First-principles data

Formula & Space group & System & Functional & Remark & Result \\
\hline
reaction GaCl$_2$(PH$_3$)(g) → GaCl(PH$_3$)(g) + Cl(g) & - & - & ωB97M-V//ωB97X-D3(BJ) & not checked against measurements & bond strength (BDE, 0 K) 2.26 eV \\
β-Si$_3$N$_4$(0001) (Cl: 6.0 nm⁻², NH: 6.0 nm⁻²) & - & etch step (*N)2(*NH)SiCl + HF(g) → (*N)2(*NH)SiF + HCl(g) (HF replacing Cl), 1.50 nm² surface cell & HSE06-D3(BJ)//r2SCAN+rVV10 & r2SCAN+rVV10 missed its lab check on barriers & E(TS) − E(adsorbed reactants) 1.80 eV; energy of the transition state with respect to the infinitely separated reactants 1.63 eV; transition-state energy relative to the adsorbed products 2.33 eV \\
Ru(0001) (clean surface) & - & FC6H4NH2 adsorbed, 10 Pa gas pressure, 1.01 nm² cell & transition-state theory on rev-vdW-DF2//r2SCAN+rVV10 & this method missed its lab check on desorption & log10(equilibrium coverage) of the molecularly adsorbed species at 250 °C, as a fraction of sites and with reactions neglected 0.0 \\
amorphous 2:1:1 indium-gallium-zinc oxide & - & In atom (bonded to 5 O; 2.15 Å from the defect) at an O vacancy (charge +2; the missing O was bonded to 2 In, 1 Ga and 1 Zn; nearest metals In at 2.1 Å, Zn at 2.4 Å, Ga at 2.4 Å, In at 2.7 Å and In at 3.5 Å) & r2SCAN meta-GGA & not checked against measurements; a learned potential made the glass; the structure isn't a minimum in HSE06; without the cell's charged background, about 0.2 eV higher per unit of positive charge; with the core hole its sign may differ & In 1s XPS binding energy shift (initial-state approximation) referenced to the mean of all In sites in the defect-free film 0.36 eV; initial-state In 1s core-level shift (CLS) from the same atom's binding energy in the pristine structure 0.26 eV \\
perovskite-phase SrTiO$_3$ with 1 aluminum substituted for titanium and 1 hydrogen interstitial for every 8 formula units & - & stress-free P1 cell, most stable ordering found, pseudocubic frame with a ≤ b ≤ c & DFT (PBEsol) & the same calculation in r2SCAN+rVV10 missed its lab check; the cell is polar, so this may be a frozen ferroelectric's response; omits the quantum motion that keeps real SrTiO3 non-polar & a-axis soft-mode frequency 109 cm-1; b-axis soft-mode frequency 110 cm-1; wavenumber of the soft transverse optical phonon polarised along c 30 cm-1; soft-mode fraction of the ionic dielectric constant along a 0.24; soft-mode dielectric strength normalised to the sum over all polar phonons (E ∥ b) 0.11; soft-mode dielectric strength normalised to the sum over all polar phonons (E ∥ c) 0.20 \\
amorphous In-Zn mixed oxide with a molar In-to-Zn ratio of 1:1 & - & In atom (neighbours O at 2.13, 2.17, 2.18, 2.20, 2.21 and 2.58 Å; nearest metal Zn at 2.97 Å; 4.7 Å from the defect) at an O vacancy (charge +1; the missing O was bonded to 1 In and 2 Zn; nearest metals Zn at 1.7 Å, Zn at 1.9 Å, In at 2.1 Å, Zn at 3.4 Å and Zn at 3.5 Å) & r2SCAN meta-GGA & not checked against measurements; a learned potential made the glass; this method's Ga and In couplings were 30 to 70% too small in two measured radicals; the isotropic part lacks core polarization; this form is never the stable one in HSE06 & ¹¹⁵In isotropic hyperfine coupling constant 40.0 MHz; smallest-magnitude eigenvalue of the In-115 hyperfine matrix 39.1 MHz; ¹¹⁵In HFCC (intermediate-magnitude principal component) 39.5 MHz; principal ¹¹⁵In hyperfine coupling constant of greatest magnitude 41.5 MHz \\
O vacancy near the amorphous SiO$_2$/amorphous InGaZnO$_4$ interface & - & 0.7 Å into the amorphous InGaZnO4 from interface 2, total charge +1, reaction: H in the O vacancy → the vacancy + H on a nearby anion & HSE06 hybrid DFT & one path at one site in one model; the reactants have a lower arrangement; not checked against measurements & forward energy barrier 1.35 eV \\
N adsorbed on Al-terminated RuAl(100) (CsCl structure, one adatom per cell) & - & 142 Å² surface supercell & r2SCAN meta-GGA & - & mean Al-N bond length between added atoms and substrate 2.03 Å; mean Ru-N bond length between added atoms and substrate 2.33 Å \\
amorphous phosphosilicate with a 1:8 phosphorus-to-silicon atom ratio (represented by Si$_{32}$P$_4$O$_{74}$) & - & one Xe atom, lowest-energy site in one cell, centered 3.25 Å from the nearest atom of the pristine glass, shortest contact Xe–O 3.32 Å & r2SCAN on r2SCAN+rVV10 geometries & not checked against measurements; the glass is a bond-switching model & solution energy E$_{sol}$ (gas-phase reference, negative = bound) 0.00 eV \\
a-Al$_2$O$_3$ with an OH site density of 7.2 sites/nm² & - & reaction O-H* + MoCl5 → O-MoCl4* + HCl at a full inhibitor layer of trichloro(propyl)silane (bound by Si(nPr)Cl3 + H* → SiC3H7Cl2* + HCl; 2.7 per nm²), less one molecule per cell,, 1.11 nm² supercell & rev-vdW-DF2//r2SCAN+rVV10 & not checked against measurements; one patch of a glass that a learned potential made; the slab has a lower form & energy of the transition state with respect to the separated reactants -0.10 eV; E$_{TS}$ − E$_{IS}$, with the adsorbed state as initial state (IS) 1.06 eV; ΔE$_{TS}$ = E$_{TS}$(with inhibitor) − E$_{TS}$(without inhibitor), best site on each surface 0.91 eV; ΔE, separated reactants → adsorbed products -0.76 eV; ΔE$_r$ for non-interacting reactants going to non-interacting products -0.77 eV \\
c-boron nitride & - & Ni in an interstitial position, charge-neutral & r2SCAN + T-matrix and Boltzmann transport & this method missed its lab check; rough, as a distortion around the defect is nearly unstable & κ$_L$ at 300 K with 1 × 10¹⁷ defects/cm³ 808 W/(m K); κ$_{ph}$ (T = 300 K, n$_{def}$ = 1 × 10¹⁸ cm⁻³) 761 W/(m K); κ$_{lat}$(300 K) at a defect concentration of 1×10¹⁹ cm⁻³ 542 W/(m K); lattice thermal conductivity at 300 K for a defect concentration of 1 × 10²⁰ cm⁻³ 184 W/(m K) \\
amorphous 4:2:3 indium-gallium-zinc oxide & - & O atom (neighbours Ga at 1.84 Å (which has 3 O), Zn at 1.90 Å (4 O), In at 2.14 Å (5 O); 2.23 Å from the defect) at an O vacancy holding two H (charge 0; as two H on metals; the missing O was bonded to 2 In and 2 Ga; nearest metals Ga at 1.7 Å, Ga at 2.2 Å, In at 2.4 Å, In at 2.4 Å and Zn at 3.6 Å) & HSE06 ΔSCF on r2SCAN geometries & not checked against measurements; a learned potential made the glass & O 1s XPS binding energy shift vs. the mean over O atoms in the defect-free film 0.04 eV \\
the gas-phase ligand exchange WO2Cl2 + Si2H6 → WH(O)2Cl + SiH3SiH2Cl & - & - & PW6B95-D3(BJ)//ωB97X-D3(BJ) & not checked against measurements & ΔH of reaction at 298 K 44.8 kJ/mol \\
restructured surface of fluorine-containing amorphous SiO$_2$ following uptake of 2.8 HF per nm² & - & 1.45 nm² surface cell & r2SCAN+rVV10 & a rebuilt layer, which a real surface needn't reach; from a provisional projection; one patch of a glass that a learned potential made & mean F-Si ICOHP for added F bonded to 1 Si -9.15 eV; average F–Si ICOBI of added F atoms coordinated to 1 Si 0.68 \\
HfO$_2$ in the polar orthorhombic Pca2_1 phase & - & coherent (nucleation-free) switching through Pbcm, oxygen shifting across the cation planes, (011) film, 0% biaxial strain & HSE06 on r2SCAN+rVV10 geometries & - & computed band gap (at the transition state) 5.93 eV \\
gaseous SiMe3(CH2Ph) & - & name: (benzyl)trimethylsilane & binary-encounter-Bethe (BEB) theory on Hartree-Fock orbitals with an ωB97M-V threshold & not checked against measurements & total ionisation cross section σ$_{ion}$ for 10 eV electrons 0.535 Å²; total ionisation cross section σ$_{ion}$ for 12 eV electrons 1.42 Å²; total ionisation cross section σ$_{ion}$ for 15 eV electrons 3.72 Å²; total ionisation cross section σ$_{ion}$ for 20 eV electrons 9.61 Å²; total ionisation cross section σ$_{ion}$ for 30 eV electrons 18.3 Å²; total ionisation cross section σ$_{ion}$ for 50 eV electrons 25.4 Å² \\
Pd$_2$Al$_3$ & #164 & random substitution of aluminum by palladium, 6.0 defects per 100 lattice sites, i.e. 10% of the Al sublattice & r2SCAN on PBEsol geometries & - & density of states at the Fermi level 0.30 states/(eV atom) \\
a-HfO$_2$/a-SiO$_2$ capacitor with TiN(001) top and bottom electrodes and an extra 1.7 O atoms per nm² & - & O atom (bonded to 3 Hf at 2.06 to 2.15 Å; 3.6 Å from the defect's centre; 4.5 Å into the amorphous HfO2 from the electrode's outer plane) at Ti on Hf's site (2.1 Å into the amorphous HfO2 from the electrode's outer plane) in a stack & r2SCAN ΔSCF & atoms' shifts narrowly missed their lab check; one small model of the interface; includes a wider rearrangement of the stack; the shift's zero is unsure by a few tenths of an eV & O 1s core-level shift relative to the mean binding energy 3 to 5.5 Å from the metal in defect-free amorphous HfO$_2$ -0.19 eV \\
molybdenum & #229 & self-supporting film (orientation (100), thickness 1.42 nm), thickness of 9 atomic planes & RPBE on rescaled r2SCAN geometries & not checked against measurements & excess energy with respect to bulk at 0 K 0.427 eV per atom; effective surface energy γ$_{eff}$ at 0 K (excess energy per nominal area) 3.06 J/m2 \\
reaction Ir(Cp)* + H* → Ir* + CpH* on Ir(111) & - & - & rev-vdW-DF2 & the saddle is only one stage's, and another may be higher; DFT didn't follow the whole path & Ir-C separation at the saddle point for the dissociating bond 3.33 Å; d$_{TS}$(C-H), forming bond 1.13 Å; ν‡ (magnitude of the imaginary frequency, fixed slab) 50 cm-1; q$_{Bader}$(ads) at the TS -0.07 e; zero-point energy contribution to the forward activation barrier 0.05 eV \\
amorphous InGaZnO4 of low density (4.75 g/cm³) & - & In atom (bonded to 5 O at 2.05 to 2.24 Å), defect-free, quenched sample 5 & r2SCAN with semicore states & such values missed their lab check, which had only other elements; a learned potential made the glass; the sign means little, as η is near 1 & QCC C_Q for In-115 249 MHz \\
individual Rh ad-atom on Rh(111) whose topmost layer has one in four atoms replaced by Pb & - & - & DFT (PBEsol) & the added element's arrangement is assumed & shortest distance to an Rh atom at the transition state of the lowest-barrier hop 2.31 Å; transition-state height above the clean surface's topmost atom, for the lowest-barrier hop 1.33 Å; q$_{Bader}$(TS), lowest-barrier hop -0.13 e; adatom spin moment magnitude (Hirshfeld) at the lowest-barrier hopping saddle point 0.00 Bohr magnetons \\
gallium arsenide & #216 & S_As at the As core of the 90° Shockley partial dislocation, Burgers vector 1/6⟨112⟩, line along ⟨110⟩, glide plane (111), core structure: glide set, with the double-period reconstruction, one defect per 16.0 Å of line & r2SCAN meta-GGA & this method missed its lab check in Si; includes the potential of a charged line, which depends on the cell & E$_b$ to the dislocation (E$_b$ > 0 attractive), E$_F$ − E$_{VBM}$ = 0.2 eV 0.23 eV; E$_b$ to the dislocation (E$_b$ > 0 attractive), E$_F$ − E$_{VBM}$ = 0.82 eV 1.88 eV \\
the gas-phase ligand exchange MoBr4 + Si2H6 → MoHBr3 + SiH3SiH2Br & - & - & transition-state theory with Eckart tunneling on PBE0-D3(BJ)//ωB97X-D3(BJ) & not checked against measurements & log10 k at 100 °C (high-pressure limit, k in cm³ molecule⁻¹ s⁻¹) -25.5; log10 k at 200 °C (high-pressure limit, k in cm³ molecule⁻¹ s⁻¹) -23.0; log10 k at 300 °C (high-pressure limit, k in cm³ molecule⁻¹ s⁻¹) -21.3; log10 k at 400 °C (high-pressure limit, k in cm³ molecule⁻¹ s⁻¹) -20.2 \\